[r²SCAN+SOC] NbPt (space group Amm2): average DOS within approximately ±0.2 eV of the Fermi level = 0.883 states/eV per atom
[GW (G0W0@r²SCAN)] SrPdF6 (space group Fm-3m), in the unit cell of CaPdF6: computed VBM–CBM gap = 6.76 eV
[DFT (r2SCAN)] Na2Pt2P2S7O (space group Cm): mh* (harmonic average over directions) = 1.739 m₀, highest zone-center phonon frequency of the computed cell = 981.7 cm^-1
[DFT-PBEsol] LiAgP2 (space group C2/m): formation energy from the elements = -0.20 eV/atom
[PET-OMat-S (machine-learned potential)] Ag2HgGeTe4 (space group I-42m): lowest zone-center optical phonon frequency (negative if imaginary) = 23.89 cm^-1
[hybrid DFT (HSE06)] SrIn5 (space group P6/mmm): formation energy from the elements = -0.26 eV/atom
[hybrid DFT (HSE06)] ordered GaP0.6As0.4 (space group Cm): computed direct band gap = 2.226 eV [experimental value: GaP0.6As0.4 (alloy, F-43m): smallest direct gap 2.16 eV (polycrystal, 1e+17 carriers per cm³, 300 K, electroreflectance)]
[DFT (r2SCAN)] Ba3Ga2O6 (space group I4/mmm): mh* (harmonic average over directions) = 1.204 m₀